Computed values

Compound & Space group & Theory & Plasma frequency [eV] & Rms Fermi velocity [×10⁵ m/s] & Resistivity times mean free path [×10⁻¹⁶ Ω m²] & Lowest plasma frequency [eV] & Highest plasma frequency [eV] & Resistivity times mean free path along best axis [×10⁻¹⁶ Ω m²] \\
\hline
Ir3Fe5 & Cmmm & r2SCAN meta-GGA & 4.65 & 6.16 & 17.6 & 4.46 & 4.84 & 17.1 \\